Simulation summary

1. second activated complex formed as HF acts with H3O⁺ to break the Si–O bond of SiF3-OSi(OH)2F (a cluster mimicking SiO2) in aqueous solution, 3 further explicit waters, etchant at 1 mol/L, its parts already together, associative path; at this point: Si-O forms: B3LYP-D4/C-PCM Si–O distance to the leaving group 1.692 Å, unsigned wavenumber of the imaginary mode 53 cm^-1, Si-O distance (forming bond) 2.572 Å, ∠(incoming group···central atom–leaving group) 77 degrees
2. first transition state in the aqueous cleavage of the Si-O bond of Si(OH)2-O in the ring Si(OH)2O(Si(OH)2O)3 (a cluster model of SiO2) by water (helped by H3PO4), 3 further explicit waters, etchant at 1 mol/L, associative path; at this point: Si-O forms: B3LYP-D4/C-PCM Si–O distance to the leaving group 1.698 Å, unsigned wavenumber of the imaginary mode 127 cm^-1, Si-O distance (forming bond) 2.292 Å, ∠(incoming group···central atom–leaving group) 179 degrees
3. intermediate in the aqueous cleavage of the Si-O bond of Si(OH)3-OHf(OH)3 (a cluster model of a silicate of Hf) by H3PO4, 3 further explicit waters, etchant at 1 mol/L, associative path; at this point: adduct: B3LYP-D4/C-PCM Si–O distance to the leaving group 1.825 Å
4. second activated complex formed as H3PO4 acts with H3O⁺ to break the Si–O bond of Si(OSiH3)F2-OSiH3 (a cluster mimicking SiO2) in aqueous solution, 3 further explicit waters, etchant at 1 mol/L, its parts already together, associative path; at this point: H transfer: B3LYP-D4/C-PCM Si–O distance to the leaving group 1.639 Å, unsigned wavenumber of the imaginary mode 469 cm^-1
5. the third transition state in the aqueous cleavage of the Si-O bond of Si(OH)3-OH by two HF, 3 further explicit waters, etchant at 1 mol/L, its parts already together, associative path; at this point: Si-O breaks: B3LYP-D4/C-PCM Si–O distance to the leaving group 2.222 Å, unsigned wavenumber of the imaginary mode 138 cm^-1
6. the second transition state in the aqueous cleavage of the Si-O bond of Si(OH)2-O in the ring Si(OH)2O(Si(OH)2O) (a cluster model of strained SiO2) by HF with H3O⁺, 3 further explicit waters, etchant at 1 mol/L, its parts already together, associative path; at this point: Si-O breaks and 3 H transfers: B3LYP-D4/C-PCM (remark: a structure keeps a stray imaginary mode) Si–O distance to the leaving group 2.001 Å, unsigned wavenumber of the imaginary mode 491 cm^-1
7. first transition state in the aqueous cleavage of the Si-O bond of Si(NHSiH3)2(OH)-OSiH3 (a cluster model of silicon oxynitride) by HF, 3 further explicit waters, etchant at 1 mol/L, associative path; at this point: Si-F forms and 2 H transfers: B3LYP-D4/C-PCM Si–O distance to the leaving group 1.687 Å, unsigned wavenumber of the imaginary mode 162 cm^-1, Si-F distance (forming bond) 2.193 Å, ∠(incoming group···central atom–leaving group) 179 degrees
8. transition state of the gas-phase ligand exchange Ir(acac)(CO)2 + SiH2Cl2 → IrCl(CO)2 + SiH2ClOC(CH3)(CHC(CH3)(O)), singlet path, step 2 of 2; acac: acetylacetonate: ωB97X-D3(BJ) d(Si–O) for the bond formed by the reaction 1.79 Å, Mayer bond order of the new Si–O bond made by the reaction 0.69
9. water-solvated Si(OH)3-OH, pre-attack state, target bond denoted by the dash: B3LYP-D4/C-PCM Si–O distance to the leaving group 1.635 Å
10. second intermediate in the aqueous cleavage of the Si-O bond of SiF3-OSiH3 (a cluster model of SiO2) by OH⁻ with N(CH3)4⁺, 3 further explicit waters, etchant at 1 mol/L, its parts already together, associative path; at this point: adduct: B3LYP-D4/C-PCM Si–O distance to the leaving group 1.722 Å
11. second transition state in the aqueous cleavage of the Si-O bond of Si(OSiH3)(OH)2-OSiH3 (a cluster model of SiO2) by water (helped by H2PO4⁻), 3 further explicit waters, etchant at 1 mol/L, associative path; at this point: H transfer: B3LYP-D4/C-PCM Si–O distance to the leaving group 1.764 Å, unsigned wavenumber of the imaginary mode 571 cm^-1
12. the second transition state in the aqueous cleavage of the Si-O bond of Si(OSiH3)F2-OSiH3 (a cluster model of SiO2) by HF, 3 further explicit waters, etchant at 1 mol/L, associative path; at this point: H transfer: B3LYP-D4/C-PCM Si–O distance to the leaving group 1.820 Å, unsigned wavenumber of the imaginary mode 284 cm^-1
13. third transition state in the aqueous cleavage of the Si-O bond of Si(OH)3-OSi(OH)3 (a cluster model of SiO2) by water, 2 further explicit waters, in pure water, associative path; at this point: Si-O breaks and H transfer: B3LYP-D4/C-PCM Si–O distance to the leaving group 1.872 Å, unsigned wavenumber of the imaginary mode 364 cm^-1
14. first transition state in the aqueous cleavage of the Si-O bond of Si(OSiH3)2(NH2)-OSiH3 (a cluster model of silicon oxynitride) by water (helped by H3PO4), 3 further explicit waters, etchant at 1 mol/L, associative path; at this point: Si-O forms: B3LYP-D4/C-PCM Si–O distance to the leaving group 1.610 Å, unsigned wavenumber of the imaginary mode 119 cm^-1, Si-O distance (forming bond) 2.264 Å, ∠(incoming group···central atom–leaving group) 85 degrees
15. 2nd TS of Si-O scission in SiO2 wet etching (etchant HF, water solvent, cluster model Si(OSiH3)(OH)2-OSiH3), 4 further explicit waters, etchant at 1 mol/L, associative path; at this point: H transfer: B3LYP-D4/C-PCM Si–O distance to the leaving group 1.656 Å, unsigned wavenumber of the imaginary mode 282 cm^-1
16. second transition state in the aqueous cleavage of the Si-O bond of Si(C2H5)(OH)2-OSiH3 (a cluster model of a low-k film or a silane's monolayer) by HF, 3 further explicit waters, etchant at 1 mol/L, associative path; at this point: H transfer: B3LYP-D4/C-PCM Si–O distance to the leaving group 1.883 Å, unsigned wavenumber of the imaginary mode 540 cm^-1
17. first transition state in the aqueous cleavage of the Si-O bond of Si(OH)3-OCH3 (a cluster model of deposited SiO2) by acid hydrolysis with H3O⁺, 3 further explicit waters, etchant at 1 mol/L, associative path; at this point: Si-O forms and H transfer: B3LYP-D4/C-PCM Si–O distance to the leaving group 1.755 Å, unsigned wavenumber of the imaginary mode 435 cm^-1, Si-O distance (forming bond) 2.083 Å, ∠(incoming group···central atom–leaving group) 177 degrees
18. gaseous Si(OMe)3(OiPr), name: isopropoxytrimethoxysilane: ωB97X-D3(BJ) distance from central Si to ligand O 1.630 Å, minimum bond angle θ(O–Si–O) 107 degrees, max. bond angle O-Si-O 115 degrees
19. the second transition state in the aqueous cleavage of the Si-O bond of Si(OSiH3)2(CH3)-OSiH3 (a cluster model of a low-k organosilicate) by H2O2 (keeping its O-O bond), 3 further explicit waters, etchant at 1 mol/L, associative path; at this point: Si-O breaks and 2 H transfers: B3LYP-D4/C-PCM Si–O distance to the leaving group 1.815 Å, unsigned wavenumber of the imaginary mode 553 cm^-1
20. second transition state for cleavage of the Si–O bond in the SiO2 cluster model Si(OSiH3)3-OSiH3 by HF2⁻ in water, 3 further explicit waters, etchant at 1 mol/L, associative path; at this point: H transfer: B3LYP-D4/C-PCM (remark: the vibrations don't confirm a saddle) Si–O distance to the leaving group 1.855 Å, unsigned wavenumber of the imaginary mode 29 cm^-1
21. second transition state in the aqueous cleavage of the Si-O bond of Si(OH)2-O in the ring Si(OH)2O(SiH2O)4 (a cluster model of SiO2) by water, 3 further explicit waters, in pure water, associative path; at this point: 2 H transfers: B3LYP-D4/C-PCM Si–O distance to the leaving group 1.786 Å, unsigned wavenumber of the imaginary mode 573 cm^-1
22. transition state for Si(CH3)3(OCH3) + SiF(OSiH3)3 → SiF(CH3)3 + Si(OCH3)(OSiH3)3 in the gas phase, singlet path; second reactant: a molecular model of a fluoride; surface modeled: silica: ωB97X-D3(BJ) bond-breaking Si···O distance 2.02 Å, Mayer bond order of the scissile silicon–oxygen bond 0.44, bond-breaking Si···F distance 2.16 Å, Mayer bond order of the scissile silicon–fluorine bond 0.27, Si-F distance (forming bond) 1.80 Å, Mayer bond order between the bond-forming Si and F atoms 0.63
23. first transition state in the aqueous cleavage of the Si-O bond of Si(OH)3-OH by acid hydrolysis with H3O⁺, 3 further explicit waters, etchant at 1 mol/L, associative path; at this point: Si-O forms and H transfer: B3LYP-D4/C-PCM Si–O distance to the leaving group 1.769 Å, unsigned wavenumber of the imaginary mode 530 cm^-1, Si-O distance (forming bond) 2.034 Å, ∠(incoming group···central atom–leaving group) 176 degrees
24. the first transition state in the aqueous cleavage of the Si-O bond of Si(OH)-O at a corner of the cage Si4O6, whose other corners bear H (a cluster model of SiO2) by water, 3 further explicit waters, in pure water, associative path; at this point: Si-O forms: B3LYP-D4/C-PCM Si–O distance to the leaving group 1.673 Å, unsigned wavenumber of the imaginary mode 111 cm^-1, Si-O distance (forming bond) 2.321 Å, ∠(incoming group···central atom–leaving group) 83 degrees
25. the first intermediate in the aqueous cleavage of the Si-O bond of Si(OH)3-OB(OH)3⁻ (a cluster model of borosilicate glass) by water, 3 further explicit waters, in pure water, associative path; at this point: adduct: B3LYP-D4/C-PCM Si–O distance to the leaving group 1.661 Å
26. third transition state in the aqueous cleavage of the Si-O bond of Si(OH)3-OSi(OH)F2 (a cluster model of SiO2) by water (helped by H3PO4), 3 further explicit waters, etchant at 1 mol/L, associative path; at this point: Si-O breaks and H transfer: B3LYP-D4/C-PCM Si–O distance to the leaving group 1.984 Å, unsigned wavenumber of the imaginary mode 625 cm^-1
27. second transition state in the aqueous cleavage of the Si-O bond of Si(NH2)3-OSiH3 (a cluster model of silicon oxynitride) by F⁻, 3 further explicit waters, etchant at 1 mol/L, associative path; at this point: Si-O breaks: B3LYP-D4/C-PCM Si–O distance to the leaving group 2.714 Å, unsigned wavenumber of the imaginary mode 99 cm^-1
28. first transition state in the aqueous cleavage of the Si-O bond of SiF3-OGe(OH)3 (a cluster model of SiGe's oxide) by HF, 3 further explicit waters, etchant at 1 mol/L, associative path; at this point: Si-F forms: B3LYP-D4/C-PCM Si–O distance to the leaving group 1.583 Å, unsigned wavenumber of the imaginary mode 66 cm^-1, Si-F distance (forming bond) 2.580 Å, ∠(incoming group···central atom–leaving group) 82 degrees
29. first transition state in the aqueous cleavage of the Si-O bond of Si(OSiH3)F2-OSiH3 (a cluster model of SiO2) by water (helped by F⁻), 3 further explicit waters, etchant at 1 mol/L, associative path; at this point: Si-O forms: B3LYP-D4/C-PCM Si–O distance to the leaving group 1.616 Å, unsigned wavenumber of the imaginary mode 168 cm^-1, Si-O distance (forming bond) 2.343 Å, ∠(incoming group···central atom–leaving group) 82 degrees
30. third transition state in the aqueous cleavage of the Si-O bond of Si(OH)3-OH by HF with acetic acid, 3 further explicit waters, etchant at 1 mol/L, its parts already together, associative path; at this point: Si-O breaks: B3LYP-D4/C-PCM Si–O distance to the leaving group 2.221 Å, unsigned wavenumber of the imaginary mode 142 cm^-1
31. third transition state in the aqueous cleavage of the Si-O bond of SiF-O at a corner of the cage Si4O6, whose other corners bear H (a cluster model of SiO2) by H3PO4, 3 further explicit waters, etchant at 1 mol/L, associative path; at this point: H transfer: B3LYP-D4/C-PCM Si–O distance to the leaving group 1.881 Å, unsigned wavenumber of the imaginary mode 362 cm^-1
32. first transition state in the aqueous cleavage of the Si-O bond of Si(OH)F2-OSiH3 (a cluster model of SiO2) by HF2⁻ with NH4⁺, 3 further explicit waters, etchant at 1 mol/L, its parts already together, associative path; at this point: Si-F forms: B3LYP-D4/C-PCM Si–O distance to the leaving group 1.622 Å, unsigned wavenumber of the imaginary mode 138 cm^-1, Si-F distance (forming bond) 2.134 Å, ∠(incoming group···central atom–leaving group) 84 degrees